Simulation summary

yttrium-doped wurtzite AlN (33.3% of cation sites), (0001) film biaxially strained by -1%, one Al₃₂Y₁₆N₄₈ SQS, P reversal in 48 f.u., lowest path found, path unconstrained / PBEsol (remark: not checked against measurements) / switching barrier E_b 28.0 meV per formula unit
Ti on W's site in free-standing monolayer 2H-WTe2 / rev-vdW-DF2 / lowest-energy charge state for a mid-gap Fermi level -1 e
coherent, periodic multilayer of rock-salt-type MgO and CaO with layers parallel to (111), alternating 3 and 1 cation layers, stress-free, space group R3̄m / r²SCAN+rVV10 (remark: not checked against measurements) / Ca-site ECoN 6 / maximum Ca displacement from the ideal position 0.00 angstrom / maximum O displacement from the ideal position 0.20 angstrom
β-Ga2O3 (C2/m), Mo on Ga's site, tetrahedral Ga site, charge +1, 2 unpaired electrons, no free-carrier scattering, 1e20 defects/cm³ / r²SCAN + T-matrix and Boltzmann transport (remark: this method missed its lab check on dopants that give free carriers; the defect's scattering is probably a little low; leaves out scattering by the defect's spin or reorientation; the longest shear waves are probably too slow) / average phonon-defect scattering rate at 1 THz 2.5 ns⁻¹